formula, symmetry, method, E_f [eV per atom]
monoclinic CuZrO3, P21/m, r²SCAN, -2.4
tetragonal Sr4Mg3, I4/mmm, r²SCAN, 0.0
Pd12GeSi5, P-62m, GGA-PBEsol, -0.7
cubic Ba2CuNbO6, Fm-3m, HSE, -2.3